First-principles data

BaAuSb in P63/mmc / HSE06 with spin-orbit coupling / SOC-included electronic gap at the HSE06 level 0.00 eV / signed inversion gap at the HSE06 level (positive if normal, negative if inverted) -0.45 eV
half-Heusler ZrCoBi / HSE06 with spin-orbit coupling / SOC-included electronic gap at the HSE06 level 1.24 eV / signed inversion gap at the HSE06 level (positive if normal, negative if inverted) 2.16 eV
TlPdF3 in Pm-3m, spins: c / HSE06 with spin-orbit coupling / SOC-included electronic gap at the HSE06 level 3.40 eV / signed inversion gap at the HSE06 level (positive if normal, negative if inverted) 3.58 eV
half-Heusler LaPdBi / HSE06 with spin-orbit coupling / SOC-included electronic gap at the HSE06 level 0.24 eV / signed inversion gap at the HSE06 level (positive if normal, negative if inverted) 0.76 eV